First-principles data

| Compound | Space group | Functional | Remark | Result |
|---|---|---|---|---|
| CeFeSi₃ | I4mm, tetragonal | r2SCAN | the magnetic order is undecided | largest atomic moment 0.39 μB; magnetisation 0.00 T; size of the spin polarisation at Fermi level 0.0 % |
| CoCrGaO₄ | Imma, orthorhombic | r2SCAN | - | largest atomic moment 2.43 μB; magnetisation 0.00 T; lead of parallel spins over the best other order -53 meV per magnetic atom |
| Na5NiS4 | I-42m | BEEF-vdW | - | largest atomic moment 1.49 μB; magnetisation 0.00 T; lead of parallel spins over the best other order -24 meV per magnetic atom |
| AsPU | P4/nmm, tetragonal | r²SCAN+rVV10 | - | largest atomic moment 1.76 μB; magnetisation 0.00 T; size of the spin polarisation at Fermi level 0.0 %; lead of parallel spins over the best other order -6 meV per magnetic atom |
| F₆FeMgRb | Imma, orthorhombic | r²SCAN+U | - | largest atomic moment 4.08 μB; magnetisation 0.00 T; lead of parallel spins over the best other order -32.3 meV per magnetic atom |
| Ba₄Fe₃O₁₂Zr | Im3̄, cubic | r²SCAN+U | - | largest atomic moment 3.32 μB; magnetisation 0.53 T; lead of parallel spins over the best other order 20.4 meV per magnetic atom |
| MoI3 | P63/mcm | r²SCAN+rVV10 | - | largest atomic moment 2.12 μB; magnetisation 0.00 T; lead of parallel spins over the best other order -178.5 meV per magnetic atom |
| Ni₂O₃ | C2/m, monoclinic | r²SCAN+U | - | largest atomic moment 1.56 μB; magnetisation 0.75 T; size of the spin polarisation at Fermi level 100 %; lead of parallel spins over the best other order 7.4 meV per magnetic atom |